First-principles data

We ran ωB97M(2)//PBE0-D3(BJ) on the gas-phase reaction SiH3(NiPr2) → SiH2 + HNiPr2 (remark: not checked against measurements) and found that its single-step enthalpy barrier at 298 K is 274.6 kJ/mol.
We ran PBE0-D3(BJ)//ωB97X-D3(BJ) on the gas-phase ligand exchange WOCl4 + Si2H6 → WH(O)Cl3 + SiH3SiH2Cl (remark: not checked against measurements; part of the path wasn't followed, so the barrier may be higher) and found that its enthalpy of activation at 298 K (singlet pathway, from separated reactants) is 69.2 kJ/mol.
When the gas-phase reaction CH3CH2OH + Si(OCH3)(OSiH3)3 → CH3OH + Si(OSiH3)3(OCH2CH3) (second reactant: a molecular model of a methoxy group; surface modeled: silica) is calculated with r2SCAN-D4//ωB97X-D3(BJ) (remark: not checked against measurements), the enthalpy of activation at 298 K (singlet pathway, from separated reactants) is 60.3 kJ/mol.
When the gas-phase reaction SiF3(NHtBu) → SiF3(NH2) + Me2C=CH2 is calculated with r2SCAN-D4//PBE0-D3(BJ) (remark: not checked against measurements), the single-step enthalpy barrier at 298 K is 250.4 kJ/mol.
When the vapor-phase conversion of Pt(CH$_3$)$_2$(CO)$_2$ into PtH(CH$_3$)$_2$(NH$_2$)(CO)$_2$ via NH$_3$ oxidative addition is calculated with PW6B95-D3(BJ)//ωB97X-D3(BJ) (remark: the same calculation in ωB97M-V missed its lab check on activation energies), the enthalpy of activation at 298 K (singlet pathway, from separated reactants) is 281.3 kJ/mol.
When the reaction TaF$_5$(g) + SiHCl$_3$(g) → Ta(SiCl$_3$)F$_4$(g) + HF(g) is calculated with PBE0-D3(BJ)//ωB97X-D3(BJ) (remark: not checked against measurements; the saddle lies below the separated products), the enthalpy of activation at 298 K (singlet pathway, from separated reactants) is 159.3 kJ/mol.
We ran PBE0-D3(BJ) on the gas-phase reaction SiH2(NHtBu)2 + HF → SiHF(NHtBu)2 + H2 (remark: not checked against measurements; the barrier from the reactants' complex may be much higher) and found that its enthalpy of activation, ΔH‡, at T = 298 K for a single step, with separated reactants as the zero of enthalpy is 98.4 kJ/mol and its S(TS) − ΣS(separated reactants) at 298 K and 1 bar, one step is -147 J/(mol K).
When the gas-phase oxidative addition Rh(C2H4)Cp + H2O → RhH(C2H4)Cp(OH) is calculated with PW6B95-D3(BJ)//ωB97X-D3(BJ) (remark: the same calculation in ωB97M-V missed its lab check on activation energies), the enthalpy of activation at 298 K (singlet pathway, from separated reactants) is 37.2 kJ/mol.
We ran r2SCAN-D4//PBE0-D3(BJ) on the gas-phase reaction SiH3(NEtMe) → SiH2 + HNEtMe (remark: not checked against measurements; the saddle lies below the separated products) and found that its single-step enthalpy barrier at 298 K is 253.4 kJ/mol.
When the gas-phase reaction ScCp3 + NH3 → ScCp2(NH2) + CpH is calculated with r2SCAN-D4//PBE0-D3(BJ) (remark: not checked against measurements; the saddle lies below the separated products; the barrier from the reactants' complex may be much higher), the enthalpy of activation, ΔH‡, at T = 298 K for a single step, with separated reactants as the zero of enthalpy is 10.7 kJ/mol.
We ran ωB97M-V//PBE0-D3(BJ) in PySCF on the gas-phase reaction InH2(SMe) → InH + MeSH (remark: not checked against measurements) and found that its single-step enthalpy barrier at 298 K is 194.9 kJ/mol.
We ran PBE0-D3(BJ)//ωB97X-D3(BJ) on the gas-phase ligand exchange MoO2Cl2 + Al(CH3)3 → MoO2(CH3)Cl + Al(CH3)2Cl (remark: not checked against measurements) and found that its enthalpy of activation at 298 K (singlet pathway, from separated reactants) is -39.7 kJ/mol.
We ran ωB97M-V//ωB97X-D3(BJ) on the protonolysis reaction TiCl$_4$ + CH$_3$CH(CH$_3$)OH → Ti(CH$_3$CH(CH$_3$)O)Cl$_3$ + HCl in the gas phase (remark: this method missed its lab check on activation energies) and found that its enthalpy of activation at 298 K (singlet pathway, from separated reactants) is 10.5 kJ/mol.
We ran PBE0-D3(BJ) on the gas-phase reaction AlMe2(OEt) → AlHMe2 + MeCHO (remark: not checked against measurements; the saddle lies below the separated products) and found that its single-step enthalpy barrier at 298 K is 152.1 kJ/mol and its S$_{TS}$ − S$_{reactants}$ at 298 K and 1 bar, single step is -16 J/(mol K).
When the gas-phase reaction (CH3)3CNH2 → CH3C(CH2)CH3 + NH3 is calculated with RPBE//PBE0-D3(BJ) (remark: the same calculation in ωB97M-V missed its lab check on main-group barriers), the single-step activation enthalpy at 298 K is 261.6 kJ/mol.
When the gas-phase reaction Sn(NEt2)4 + NH3 → Sn(NH2)(NEt2)3 + HNEt2 is calculated with ωB97M-V//PBE0-D3(BJ) (remark: not checked against measurements; the barrier from the reactants' complex may be much higher), the enthalpy of activation, ΔH‡, at T = 298 K for a single step, with separated reactants as the zero of enthalpy is 42.5 kJ/mol, the one-step free-energy barrier at T = 298 K and p = 1 bar, measured from the isolated reactants is 92 kJ/mol, the one-step free-energy barrier at T = 500 K and p = 1 bar, measured from the isolated reactants is 125 kJ/mol and the one-step free-energy barrier at T = 700 K and p = 1 bar, measured from the isolated reactants is 158 kJ/mol.